We ran scalar-relativistic MP2 on an isolated system of one neutral vanadium atom and one neutral tantalum atom (lowest potential curve found, separated-atom asymptote set to zero) (remark: not checked against measurements; lacks spin-orbit coupling, which matters here; less sure, as one determinant describes the pair poorly; far from CCSD(T), as second order isn't enough) and found that its interaction energy (1.5 Å apart) is -1.782 eV and its interaction energy (1.8 Å apart) is -5.300 eV. When an isolated system of one neutral calcium atom and one neutral manganese atom (lowest potential curve found, separated-atom asymptote set to zero) is calculated with scalar-relativistic Hartree-Fock (remark: not checked against measurements), the interaction energy (1.1 Å apart) is 52.34 eV, the interaction energy (1.2 Å apart) is 36.73 eV, the interaction energy (1.3 Å apart) is 26.35 eV, the interaction energy (1.4 Å apart) is 19.56 eV, the interaction energy (1.5 Å apart) is 15.06 eV and the interaction energy (1.6 Å apart) is 11.94 eV. When an isolated pair of neutral H and P atoms (lowest electronic state found, relative to the separate atoms) is calculated with scalar-relativistic MP2 (remark: not checked against measurements), the interaction energy (0.05 Å apart) is 3137.4 eV, the interaction energy (0.07 Å apart) is 2019.9 eV, the interaction energy (0.1 Å apart) is 1217.6 eV, the interaction energy (0.125 Å apart) is 861.6 eV, the interaction energy (0.15 Å apart) is 637.0 eV and the interaction energy (0.2 Å apart) is 382.4 eV. We ran scalar-relativistic MP2 on an isolated system of one neutral tellurium atom and one neutral tungsten atom (lowest potential curve found, separated-atom asymptote set to zero) (remark: not checked against measurements; lacks spin-orbit coupling, which matters here; less sure, as one determinant describes the pair poorly) and found that its interaction energy (2 Å apart) is -0.090 eV and its interaction energy (2.2 Å apart) is -2.362 eV. When an isolated system of one neutral cobalt atom and one neutral nickel atom (lowest potential curve found, separated-atom asymptote set to zero) is calculated with scalar-relativistic MP2 (remark: not checked against measurements), the interaction energy (1.8 Å apart) is -1.299 eV and the interaction energy (2 Å apart) is -1.383 eV. We ran scalar-relativistic ωB97M-V on an isolated system of one neutral boron atom and one neutral sulfur atom (lowest potential curve found, separated-atom asymptote set to zero) (remark: not checked against measurements) and found that its interaction energy (0.3 Å apart) is 881.4 eV, its interaction energy (0.35 Å apart) is 614.8 eV, its interaction energy (0.4 Å apart) is 438.2 eV, its interaction energy (0.45 Å apart) is 319.4 eV, its interaction energy (0.5 Å apart) is 238.4 eV and its interaction energy (0.6 Å apart) is 142.2 eV. We ran scalar-relativistic ωB97M-V on an isolated system of one neutral beryllium atom and one neutral scandium atom (lowest potential curve found, separated-atom asymptote set to zero) (remark: not checked against measurements) and found that its interaction energy (0.7 Å apart) is 96.09 eV, its interaction energy (0.8 Å apart) is 60.22 eV, its interaction energy (0.9 Å apart) is 37.52 eV, its interaction energy (1 Å apart) is 23.69 eV, its interaction energy (1.1 Å apart) is 15.43 eV and its interaction energy (1.2 Å apart) is 10.53 eV. When an isolated system of one neutral helium atom and one neutral manganese atom (lowest potential curve found, separated-atom asymptote set to zero) is calculated with scalar-relativistic MP2 (remark: not checked against measurements), the interaction energy (0.6 Å apart) is 73.45 eV, the interaction energy (0.7 Å apart) is 45.95 eV, the interaction energy (0.8 Å apart) is 29.46 eV, the interaction energy (0.9 Å apart) is 19.26 eV, the interaction energy (1 Å apart) is 12.85 eV and the interaction energy (1.1 Å apart) is 8.800 eV. We ran scalar-relativistic PBE0 on an isolated system of one neutral beryllium atom and one neutral indium atom (lowest potential curve found, separated-atom asymptote set to zero) (remark: not checked against measurements) and found that its interaction energy (0.9 Å apart) is 62.24 eV, its interaction energy (1 Å apart) is 40.71 eV, its interaction energy (1.1 Å apart) is 27.40 eV, its interaction energy (1.2 Å apart) is 18.81 eV, its interaction energy (1.3 Å apart) is 13.01 eV and its interaction energy (1.4 Å apart) is 8.982 eV. When a single gas-phase pair of neutral O atoms (lowest potential curve found, separated-atom asymptote set to zero) is calculated with scalar-relativistic LDA (remark: not checked against measurements), the interaction energy (0.8 Å apart) is 11.64 eV, the interaction energy (0.9 Å apart) is 0.430 eV, the interaction energy (1 Å apart) is -4.871 eV and the interaction energy (1.1 Å apart) is -7.040 eV. We ran scalar-relativistic LDA on an isolated system of one neutral oxygen atom and one neutral magnesium atom (lowest potential curve found, separated-atom asymptote set to zero) (remark: not checked against measurements) and found that its interaction energy (0.07 Å apart) is 12388.6 eV, its interaction energy (0.1 Å apart) is 7341.7 eV, its interaction energy (0.125 Å apart) is 5149.7 eV, its interaction energy (0.15 Å apart) is 3798.8 eV, its interaction energy (0.2 Å apart) is 2295.6 eV and its interaction energy (0.25 Å apart) is 1501.8 eV. When an isolated system of one neutral lithium atom and one neutral indium atom (lowest potential curve found, separated-atom asymptote set to zero) is calculated with scalar-relativistic PBE0 (remark: not checked against measurements), the interaction energy (2.4 Å apart) is -0.553 eV. We ran scalar-relativistic Hartree-Fock on an isolated pair of neutral Al and Tl atoms (lowest electronic state found, relative to the separate atoms) (remark: not checked against measurements; lacks spin-orbit coupling, which matters here) and found that its interaction energy (1 Å apart) is 135.3 eV, its interaction energy (1.1 Å apart) is 87.11 eV, its interaction energy (1.2 Å apart) is 57.23 eV, its interaction energy (1.3 Å apart) is 38.31 eV, its interaction energy (1.4 Å apart) is 26.01 eV and its interaction energy (1.5 Å apart) is 17.79 eV. When an isolated pair of neutral P and Te atoms (lowest electronic state found, relative to the separate atoms) is calculated with scalar-relativistic PBE0 (remark: not checked against measurements), the interaction energy (2 Å apart) is -2.297 eV and the interaction energy (2.2 Å apart) is -3.128 eV. When an isolated system of one neutral molybdenum atom and one neutral palladium atom (lowest potential curve found, separated-atom asymptote set to zero) is calculated with scalar-relativistic ωB97M-V (remark: not checked against measurements), the interaction energy (2.2 Å apart) is -0.508 eV. When an isolated system of one neutral selenium atom and one neutral ruthenium atom (lowest potential curve found, separated-atom asymptote set to zero) is calculated with scalar-relativistic MP2 (remark: not checked against measurements), the interaction energy (0.45 Å apart) is 3146.5 eV, the interaction energy (0.5 Å apart) is 2243.2 eV, the interaction energy (0.6 Å apart) is 1196.4 eV, the interaction energy (0.7 Å apart) is 696.5 eV, the interaction energy (0.8 Å apart) is 429.2 eV and the interaction energy (0.9 Å apart) is 270.2 eV. We ran scalar-relativistic LDA on an isolated system of one neutral silicon atom and one neutral lead atom (lowest potential curve found, separated-atom asymptote set to zero) (remark: not checked against measurements) and found that its interaction energy (0.25 Å apart) is 10658.6 eV, its interaction energy (0.3 Å apart) is 6847.9 eV, its interaction energy (0.35 Å apart) is 4626.5 eV, its interaction energy (0.4 Å apart) is 3232.2 eV, its interaction energy (0.45 Å apart) is 2306.4 eV and its interaction energy (0.5 Å apart) is 1679.4 eV. When an isolated pair of neutral He and Lu atoms (lowest electronic state found, relative to the separate atoms) is calculated with scalar-relativistic MP2 (remark: not checked against measurements), the interaction energy (0.1 Å apart) is 8863.4 eV, the interaction energy (0.125 Å apart) is 6076.0 eV, the interaction energy (0.15 Å apart) is 4363.5 eV, the interaction energy (0.2 Å apart) is 2431.5 eV, the interaction energy (0.25 Å apart) is 1467.7 eV and the interaction energy (0.3 Å apart) is 949.8 eV. When an isolated system of one neutral silicon atom and one neutral gallium atom (lowest potential curve found, separated-atom asymptote set to zero) is calculated with scalar-relativistic LDA (remark: not checked against measurements), the interaction energy (1.8 Å apart) is -0.622 eV, the interaction energy (2 Å apart) is -2.201 eV and the interaction energy (2.2 Å apart) is -2.929 eV. We ran scalar-relativistic CCSD(T) on an isolated system of one neutral potassium atom and one neutral indium atom (lowest potential curve found, separated-atom asymptote set to zero) (remark: not checked against measurements) and found that its interaction energy (2.2 Å apart) is 2.408 eV, its interaction energy (2.4 Å apart) is 1.176 eV, its interaction energy (2.6 Å apart) is 0.517 eV, its interaction energy (2.8 Å apart) is 0.033 eV and its interaction energy (3 Å apart) is -0.264 eV. We ran scalar-relativistic CCSD(T) on a single gas-phase pair of neutral Cr atoms (lowest potential curve found, separated-atom asymptote set to zero) (remark: not checked against measurements) and found that its interaction energy (0.25 Å apart) is 6571.1 eV, its interaction energy (0.3 Å apart) is 4201.3 eV, its interaction energy (0.35 Å apart) is 2816.4 eV, its interaction energy (0.4 Å apart) is 1978.1 eV, its interaction energy (0.45 Å apart) is 1442.7 eV and its interaction energy (0.5 Å apart) is 1050.2 eV. When an isolated system of one neutral chromium atom and one neutral xenon atom (lowest potential curve found, separated-atom asymptote set to zero) is calculated with scalar-relativistic MP2 (remark: not checked against measurements), the interaction energy (3.25 Å apart) is 0.034 eV. We ran scalar-relativistic r2SCAN on an isolated system of one neutral neon atom and one neutral barium atom (lowest potential curve found, separated-atom asymptote set to zero) (remark: not checked against measurements) and found that its interaction energy (3.25 Å apart) is 0.097 eV and its interaction energy (3.5 Å apart) is 0.076 eV. When an isolated system of one neutral hydrogen atom and one neutral barium atom (lowest potential curve found, separated-atom asymptote set to zero) is calculated with scalar-relativistic Hartree-Fock (remark: not checked against measurements), the interaction energy (0.25 Å apart) is 749.8 eV, the interaction energy (0.3 Å apart) is 506.5 eV, the interaction energy (0.35 Å apart) is 355.3 eV, the interaction energy (0.4 Å apart) is 259.7 eV, the interaction energy (0.45 Å apart) is 196.5 eV and the interaction energy (0.5 Å apart) is 152.5 eV.